| compound | symmetry | system | theory | result | observed |
|---|---|---|---|---|---|
| ZnTi₄B₄ | Immm, orthorhombic | - | r²SCAN | B_0 193 GPa | - |
| Nb₂Ta₂CaSrO₁₂ | P2₁, monoclinic | - | r2SCANh | computed minimum direct band gap 4.55 eV; computed band gap with SOC 4.54 eV; volumetric mass density 6.28 g/cm^3; energy above the lowest-energy combination of other phases 9 meV/atom | - |
| LiMo2O6 | R3 | - | r2SCAN+rVV10 | enthalpy of formation -2.2 eV per atom | - |
| Cu2Ta4O11 | P21/c | - | r2SCAN+U | net magnetic moment μ 0.0 μB per atom | - |
| BiNi₂HfCaSb | P4̄m2, tetragonal | temperature: 300 | r²SCAN | r2SCAN-BTE phonon thermal conductivity at room temperature, maximised over all directions 6.45 W m⁻¹ K⁻¹; directionally averaged lattice thermal conductivity κ_l at room temperature for a monoisotopic composition (Peierls–Boltzmann equation, r2SCAN) 6.41 W m⁻¹ K⁻¹; r2SCAN BTE 4ph share of heat-carrying phonon scattering at room temperature 4.2 %; MFP below which phonons contribute 50% of κ_lat at room temperature (r²SCAN, BTE) 36.0 nm; r2SCAN-BTE κ_l ∥ a at room temperature 6.45 W m⁻¹ K⁻¹; b-axis lattice thermal conductivity at room temperature from the Boltzmann transport equation with r2SCAN 6.45 W m⁻¹ K⁻¹ | - |
| ordered Ba₀.₅Ca₀.₅Hg₂ | P6/mmm, hexagonal | (112̄4)-oriented surface | r²SCAN | γ_surf 0.6 J/m2 | - |
| Cu₃MnMg₂Sb₂As | Imm2, orthorhombic | - | r²SCAN | B_0 81 GPa | - |
| Pb₄SrSe₅ | I4/m, tetragonal | temperature: 300 | r2SCAN+rVV10 | r2SCAN-BTE phonon thermal conductivity at room temperature, maximised over all directions 1.44 W m⁻¹ K⁻¹; directionally averaged lattice thermal conductivity κ_l at room temperature for a monoisotopic composition (Peierls–Boltzmann equation, r2SCAN) 1.27 W m⁻¹ K⁻¹; r2SCAN BTE 4ph share of heat-carrying phonon scattering at room temperature 11.6 %; MFP below which phonons contribute 50% of κ_lat at room temperature (r²SCAN, BTE) 20.5 nm; r2SCAN-BTE κ_l ∥ a at room temperature 1.18 W m⁻¹ K⁻¹; b-axis lattice thermal conductivity at room temperature from the Boltzmann transport equation with r2SCAN 1.18 W m⁻¹ K⁻¹ | - |
| Al₂BeSe₄ | Pmn2₁, orthorhombic | - | HSE | computed E_g 3.5 eV | - |
| KTlBi2Te4 | R-3m | - | r2SCAN+rVV10 | mean atomic volume 36 Å³ per atom | - |
| Nd3GeS2 | Immm | (103) surface | r²SCAN | γ_surf 0.7 J/m2 | - |
| MoRhSr₂O₆ | I4/m, tetragonal | - | r2SCAN+U | B_0 181 GPa | - |
| ordered Ga₀.₆Al₁.₄Se₃ | Cc, monoclinic | - | r²SCAN | B_0 33 GPa | - |
| ilmenite-type MnNiO₃ | - | - | r2SCAN+U | maximum atomic magnetic moment μ_max 2.57 μB; saturation magnetization 0.25 T; lowest energy among non-FM spin configurations, referenced to FM -62 meV per magnetic atom | ordered moment = 2.2 μB (for Mn, neutron diffraction), saturation magnetisation = 0.126 T (ilmenite, 298 K) |
| ordered Cd₀.₅Zn₀.₅Sb | Pca2₁, orthorhombic | - | r²SCAN | mean atomic volume 27 Å³ per atom | - |
| MgSi₂C₂ | R3̄m, rhombohedral | (0001)-oriented surface | r²SCAN | γ_surf 1.6 J/m2 | - |